Simulation summary

* 15R-ZnS (R3m), uniaxial [0001] strain of -0.75%: Stillinger-Weber (force field) strain-induced change in total energy 0.215 meV per atom, axial stress under uniaxial loading (tensile positive) -0.506 GPa
* trigonal SnPbMgTe3 (P3m1), uniaxial [0001] strain of +1.5%: r²SCAN strain-induced change in total energy 1.081 meV per atom, axial stress under uniaxial loading (tensile positive) 0.768 GPa
* monoclinic VNa2S2F (C2/m), [010]–[100] shear strain: +2.25%: MACE-MPA-0 (machine-learned potential) strain-induced change in total energy 0.760 meV per atom, shear stress 0.647 GPa
* monoclinic MoW5 (C2/m), +3.6% equibiaxial strain in (100), other strain components zero: EAM (force field) strain-induced change in total energy 81.53 meV per atom, half-trace of the in-plane stress tensor (compression negative) 20.86 GPa
* chalcopyrite CuBSe2, under biaxial strain of -3% in the (001) plane: PET-MAD-S 1.6+D3(BJ) (machine-learned potential) strain-induced change in total energy 13.79 meV per atom, half-trace of the in-plane stress tensor (compression negative) -4.572 GPa
* Ti2PtNiSi2 (R3m), -1.2% uniaxial strain along [11-20]: SCAN+rVV10 strain-induced change in total energy 1.596 meV per atom, axial stress under uniaxial loading (tensile positive) -2.897 GPa
* Sn2PtSe6 (C2/m), -2% biaxial strain in the (001) plane: r2SCAN+rVV10 strain-induced change in total energy 4.944 meV per atom, half-trace of the in-plane stress tensor (compression negative) -1.615 GPa
* wollastonite-type CaGeO3, under biaxial strain of +0.8% in the (001) plane: rigid-ion Morse (force field) strain-induced change in total energy 0.886 meV per atom, half-trace of the in-plane stress tensor (compression negative) 1.245 GPa
* orthorhombic Cu4BaSe3 (Cmcm), +3% equibiaxial strain in (100), other strain components zero: SevenNet-0 (machine-learned potential) strain-induced change in total energy 11.52 meV per atom, half-trace of the in-plane stress tensor (compression negative) 2.857 GPa
* orthorhombic Mo3W2Ta3 (Pmmm), +2% equibiaxial strain in (001), other strain components zero: MACE-MPA-0 (machine-learned potential) strain-induced change in total energy 27.05 meV per atom, half-trace of the in-plane stress tensor (compression negative) 12.28 GPa
* trigonal PbCa2Cl6 (P-31m), under biaxial strain of +1.5% in the (0001) plane: rev-vdW-DF2 strain-induced change in total energy 1.778 meV per atom, half-trace of the in-plane stress tensor (compression negative) 0.710 GPa
* triclinic C14H4S12 (P-1), uniaxial [010] strain of +2%: rVV10 strain-induced change in total energy 0.456 meV per atom, axial stress under uniaxial loading (tensile positive) 0.421 GPa